Calculations on Pu2Ti2O5Se2 (space group I4/mmm, no. 139) with HSE06 yield a computed bandgap Eg for a single spin orientation of 1.19 eV.

Calculations on Ca3Au2Ge3 (space group Cmcm, no. 63) with r²SCAN yield a density of states at the Fermi level of 0.34 per eV per atom.

With r²SCAN, we obtain for Co2Rh4Ir5 (space group C2/m, no. 12) an absolute local spin moment on Co including SOC of 2.05 μB.

Calculations on Ca2InAl (space group P4/mmm, no. 123) with r²SCAN yield a mean Bader effective charge QB of Ca of 1.29 e, a mean Bader effective charge QB of In of -1.33 e and a mean Bader effective charge QB of Al of -1.26 e.

Calculations on YRh2In (space group P4/mmm) with r²SCAN yield an Y 4d orbital occupancy per atom of 2.0, a band center ε_4d − EF of occupied Y states of -2.53 eV, a Rh 4d orbital occupancy per atom of 8.4, a band center ε_4d − EF of occupied Rh states of -2.35 eV, an In 5s orbital occupancy per atom of 1.0 and a band center ε_5s − EF of occupied In states of -6.54 eV.

Calculations on Pt3IrS8 (space group R-3m, no. 166) with r2SCAN+rVV10 yield a mean atomic volume of 19.2 Å³ per atom.

Calculations on thortveitite-type Zn2P2O7 with r²SCAN (remark: elastically unstable) yield a C11 of 219 GPa, a C12 of 73.7 GPa, a C13 of 101 GPa, a C22 of 239 GPa, a C23 of 133 GPa and a C33 of 234 GPa.

Calculations on SrPtO3 (space group Pnma, no. 62) with r2SCAN shifted to the HSE06 gap yield a RI at 589 nm (along a) of 3.93, a n (E ∥ b, λ = 589 nm) of 4.15 and a refractive index along the c axis at 589 nm of 3.94.